Within HSE06 fit to orders, Monte Carlo, Co2AlRh3S8 in R-3m (transition: Néel) is found to have a Néel temperature by the fit to orders in HSE06 of 55 K.